{"compound": "(100) 180° domain wall in tetragonal BaTiO3", "system": "-1% in-plane biaxial strain, polar axis out of plane", "method": "r2SCAN", "remark": "the same calculation in r2SCAN+rVV10 missed its lab check", "domain-wall width, defined as 2ξ of the fitted tanh profile [angstrom]": 2.2}
{"compound": "180° domain wall on (11-20) in R3c LiTaO3", "system": "ferroelectric Y wall, ε11 = ε22 = -3% (3 ∥ polar axis)", "method": "r2SCAN", "domain-wall width, defined as 2ξ of the fitted tanh profile [angstrom]": 2.8}